Simulation summary

| Compound | Symmetry | Case | Functional | Remark | Result |
|---|---|---|---|---|---|
| beta-N4Si3 | - | substitutional Ca on the Si site | r2SCAN with HSE06 band edges | - | zero phonon line (electron capture at charge -1) 3.56 eV; relaxation energy (electron capture at charge -1) 1.04 eV; emission width at 300 K (electron capture at charge -1) 0.76 eV |
| amorphous In-Zn oxide (In:Zn = 1:5) | - | O vacancy (charge +1; the missing O was bonded to 4 Zn; nearest metals Zn at 1.8 Å, Zn at 2.1 Å, Zn at 2.3 Å, Zn at 2.6 Å and Zn at 3.6 Å) | r2SCAN | not checked against measurements; a learned potential made the glass; it may ionize in a larger cell; this form is never the stable one in HSE06 | standard deviation of the whole ESR pattern from In, Ga and H hyperfine splittings 6.5 mT; standard deviation of the whole ESR pattern from In, Ga and H hyperfine splittings (without the nucleus that adds most) 4.3 mT; participation ratio of the spin (as a share of a cell of about 150 atoms) 0.093 |
| Ru(C6H6)(chd)/purge/N2H4/purge cycle for thermal Ru ALD on Ru(0001) | - | doses: 10 Pa for 2 s then 100 Pa for 10 s, with 5 s purges, chd: 1,3-cyclohexadiene | a mean-field microkinetic model on optB88-vdW//rev-vdW-DF2 (worse than guessing on published processes) | this model missed its lab check; the model has no sink for the precursor's carbon, so any that stays limits growth; near this end, growth that counts as self-limited may still rise with the dose | lowest temperature of the ALD window (scanned from 50 to 400 °C) 350 °C |
| 4H-CSi | - | substitutional Li on the C site, 4H, Li_C(k), q = +3, Li atom relaxed off-site, akin to an Li_i–vacancy complex | HSE06 | from a small supercell, whose images affect the defect strongly | distance from Li to C (the nearest C among the neighbors of Li and of its starting site) 1.92 Å; stretching force constant between Li and C (the nearest C among the neighbors of Li and of its starting site) 5.1 eV/Å²; distance from Li to C (the 2nd to 3rd nearest C among the neighbors of Li and of its starting site) 1.95 Å; stretching force constant between Li and C (the 2nd to 3rd nearest C among the neighbors of Li and of its starting site) 4.4 eV/Å²; distance from Li to Si (the 2 nearest Si among the neighbors of Li and of its starting site) 2.29 Å; stretching force constant between Li and Si (the 2 nearest Si among the neighbors of Li and of its starting site) 4.9 eV/Å² |
| amorphous InGaZnO4 of low density (5.24 g/cm³) | - | O atom (of a hydroxyl; neighbours In at 2.12 Å (which has 5 O), Zn at 2.19 Å (5 O), In at 2.32 Å (5 O); H at 0.967 Å; 0.97 Å from the defect) at interstitial H (charge -1; as a hydroxyl; nearest metals Zn at 2.4 Å, In at 2.7 Å, Zn at 2.8 Å, In at 2.9 Å and In at 2.9 Å) | r2SCAN | not checked against measurements; a learned potential made the glass; it may ionize in a larger cell; metals trap two of the electrons, and in HSE06 such forms are almost never as stable as charge +1; without the cell's charged background, about 0.2 eV higher per unit of positive charge; with the core hole its sign may differ | initial-state O 1s binding-energy shift (relative to its element's mean in the defect-free film) 0.72 eV; initial-state O 1s binding-energy shift (relative to the same atom without the defect) 0.85 eV |
| rock-salt NTi | Fm-3m | N-vacancy-assisted migration of N-site O, path: the lowest for long-range travel | PBEsol | a rival form or path lies close; not checked against measurements | migration volume (positive if pressure raises the barrier) 5.9 Å³; slope of the migration barrier with tensile biaxial strain in the (001) plane (minimum over orientations) -244 meV/%; slope of the migration barrier with tensile biaxial strain in the (001) plane (maximum over orientations) -131 meV/%; slope of the migration barrier with tensile strain under uniaxial stress along [100] (minimum over orientations) -113 meV/%; slope of the migration barrier with tensile strain under uniaxial stress along [100] (maximum over orientations) -19 meV/% |
| the gas-phase reaction H2O + cyclo[OSiH2OSiH2OSiH2] → HOSiH2OSiH2OSiH2OH | - | second reactant: a molecular model of a siloxane ring of three Si; surface modeled: silica | ωB97X-D3(BJ) | - | H-O distance (reacting bond in the first reactant) 0.96 Å; H-O Mayer bond order (reacting bond in the first reactant) 1.00; Si-O distance (reacting bond in the second reactant) 1.64 Å; Si-O Mayer bond order (reacting bond in the second reactant) 1.11; Hirshfeld charge on the Si at the reaction site in the second reactant 0.51 e |
| Al3Zr | I4/mmm | substitutional C (C_Al) in the off-centre configuration, Al 4e site, D0_23 structure | r2SCAN | - | relaxation volume (200-site supercell) -10.0 Å³; distance from the defect atom to the nearest Al atom 2.24 Å; displacement of the C defect atom from the center of its site 1.04 Å; Bader charge of the C defect atom -2.55 e |
| the gas-phase ion-pair formation e⁻ + AuMe → Au⁻ + CH3⁺ + e⁻ | - | - | B2GP-PLYP-D3(BJ)//ωB97X-D3(BJ) | not checked against measurements | thermochemical threshold energy at 0 K 10.27 eV |
| gas-phase reaction PH2(OiPr) → PH2(OH) + propene | - | - | ωB97M(2)//PBE0-D3(BJ) | not checked against measurements | activation enthalpy at 298 K (one step) 248.1 kJ/mol |
| AlRu | Pm-3m | substitutional Ge on the Ru site at the [001](110) unstable stacking fault | r2SCAN | this method probably overstates the magnetism | Bader charge of Ge (on the site nearest the fault plane) -0.81 e; distance from Ge to its nearest atom (on the site nearest the fault plane) 2.582 Å; Bader charge of Ge (far from the fault) -0.85 e; distance from Ge to its nearest atom (far from the fault) 2.718 Å |
| elementary step SiH3F* → SiH3* + F* at the Co/Si-terminated (100) surface of CoSi | - | - | RPBE//rev-vdW-DF2 | the saddle has no imaginary mode on a rigid slab; it probably has a faster way to split | activation barrier from the adsorbed reactant 0.46 eV; energy of the transition state relative to the gas-phase reactant -0.16 eV |